| Crystal | Space group | Functional | Remark | Electron effective mass m* [m_0] |
|---|---|---|---|---|
| RbMg4PAs2 | P4/mmm | mBJ | doubtful | 0.42 |
| ordered Mg0.2Zn0.8Se | I-4 | GGA-PBEsol | - | 0.11 |